DFT results

| crystal | system | functional | remark | result |
|---|---|---|---|---|
| loss of one O atom from adsorbed RuO4 to the Ru(0001) surface, leaving RuO3* and O*, at a silicon precoverage of 11.8 atoms per nm² | surface cell area 1.02 nm² | harmonic transition-state theory on rev-vdW-DF2 | this method missed its lab check on clean surfaces' barriers; it may split as it lands; the layer has a lower arrangement that the search missed; the barrier may be too high, as the path starts above the reactants' lowest state; the saddle has no imaginary mode on a rigid slab; the surface itself rearranges; the layer rearranges into a lower form than its reference; may be too fast, as any rise to the separated fragments isn't counted | log10 of the forward rate constant in s⁻¹ (200 °C) 9.1; log10 of the forward rate constant in s⁻¹ (300 °C) 9.8; log10 of the forward rate constant in s⁻¹ (400 °C) 10.3 |
| the reaction CH3CCHC(CH3)O* + O* → CH3CCHC(CH2)O* + OH* on Mo(110) | - | harmonic transition-state theory on optB88-vdW//rev-vdW-DF2 | the same calculation in rev-vdW-DF2 missed its lab check on barriers | log10 of the forward rate constant in s⁻¹ (200 °C, per site at unit coverages) -1.9; log10 of the forward rate constant in s⁻¹ (300 °C, per site at unit coverages) 0.7; log10 of the forward rate constant in s⁻¹ (400 °C, per site at unit coverages) 2.5; log10 of the backward rate constant in s⁻¹ (300 °C, per site at unit coverages) 6.5 |